Simulation summary

We ran HSE06 hybrid DFT on SrScPt₂Zn (F222) and found that its theoretical energy gap is 0.00 eV.
We ran r2SCAN meta-GGA on Co3CuAl2 (P4mm) (+1.5% biaxial strain in the (001) plane) and found that its theoretical energy gap is 0.00 eV.